DFT (r2SCAN) predicts that Mg2Ti (P-3m1) has a largest on-site spin moment (sphere-integrated) of 0.34 Bohr magnetons.
r²SCAN+U gives K2Fe2O(AsO4)2 (Pnma) a largest on-site spin moment (sphere-integrated) of 3.94 Bohr magnetons, a mean spin-splitting energy over the uppermost 1 eV of the occupied bands of 0.001 eV, an avg. spin splitting (CBM to CBM + 1 eV) of 0.00 eV and a stabilization energy of the best altermagnetic state over the best competing magnetic state of 0.0 meV per magnetic atom.
DFT (r2SCAN) gives Cr2MnZn (P4mm, no. 99) a largest on-site spin moment (sphere-integrated) of 3.80 Bohr magnetons.
DFT (r2SCAN) gives La5Fe3Ga2 (I213) a largest on-site spin moment (sphere-integrated) of 2.37 Bohr magnetons.
DFT (r2SCAN) predicts that MgPtCm2O6 (P21/c, no. 14) has a largest on-site spin moment (sphere-integrated) of 6.38 Bohr magnetons and a stabilization energy of the best altermagnetic state over the best competing magnetic state of -3.8 meV per magnetic atom.
r²SCAN+rVV10 predicts that Tl2RuBr2Cl4 (C2/m, no. 12) has a largest on-site spin moment (sphere-integrated) of 1.29 Bohr magnetons.
r²SCAN+U gives CaMnTeO6 (P312) a largest on-site spin moment (sphere-integrated) of 2.61 Bohr magnetons.
r²SCAN+rVV10 gives GdInPo2 (R-3m) a largest on-site spin moment (sphere-integrated) of 7.07 Bohr magnetons.
DFT (r2SCAN) predicts that Y2Cr2C3 (C2/m, no. 12) has a largest on-site spin moment (sphere-integrated) of 0.78 Bohr magnetons.
DFT (r2SCAN) gives W2Co3Rh3 (Amm2, no. 38) a largest on-site spin moment (sphere-integrated) of 1.48 Bohr magnetons.
DFT (r2SCAN) gives KTi5Se8 (C2/m) a largest on-site spin moment (sphere-integrated) of 0.73 Bohr magnetons.
r²SCAN+rVV10 gives Cs2NbI5Br (I4mm, no. 107) a largest on-site spin moment (sphere-integrated) of 0.68 Bohr magnetons.
DFT (r2SCAN) gives olivine iron silicon sulfide a largest on-site spin moment (sphere-integrated) of 3.39 Bohr magnetons, a mean spin-splitting energy over the uppermost 1 eV of the occupied bands of 0.015 eV, an avg. spin splitting (CBM to CBM + 1 eV) of 0.009 eV and a stabilization energy of the best altermagnetic state over the best competing magnetic state of 6.0 meV per magnetic atom.
r²SCAN+rVV10 predicts that GdHAt2 (P63/mmc, no. 194) has a largest on-site spin moment (sphere-integrated) of 6.91 Bohr magnetons.
DFT (r2SCAN) predicts that LiFe6Ge4 (R-3m, no. 166) has a largest on-site spin moment (sphere-integrated) of 2.58 Bohr magnetons and a stabilization energy of the best altermagnetic state over the best competing magnetic state of -299 meV per magnetic atom.
DFT (r2SCAN) predicts that V3Al (Pm-3n) has a largest on-site spin moment (sphere-integrated) of 1.17 Bohr magnetons.
r²SCAN+rVV10 predicts that K2CaUTe4 (P2/m) has a largest on-site spin moment (sphere-integrated) of 2.15 Bohr magnetons.
DFT (r2SCAN) predicts that Ti6CuZn5 (Cmmm, no. 65) has a largest on-site spin moment (sphere-integrated) of 0.70 Bohr magnetons.
DFT (r2SCAN) predicts that VCrB4 (Immm, no. 71) has a largest on-site spin moment (sphere-integrated) of 1.98 Bohr magnetons.
DFT (r2SCAN) predicts that VMnRuGa (F-43m, no. 216) has a largest on-site spin moment (sphere-integrated) of 3.08 Bohr magnetons.
DFT (r2SCAN) predicts that Nb4MnPt5 (P4/mmm) has a largest on-site spin moment (sphere-integrated) of 4.05 Bohr magnetons.
r²SCAN+U gives RaFe2(P2O7)2 (P-1, no. 2) a largest on-site spin moment (sphere-integrated) of 4.06 Bohr magnetons.
r²SCAN+U predicts that Li4CrOsO6 (C2) has a largest on-site spin moment (sphere-integrated) of 2.39 Bohr magnetons.
r²SCAN+U+rVV10 predicts that NiFe2I8 (C2/m) has a largest on-site spin moment (sphere-integrated) of 3.78 Bohr magnetons.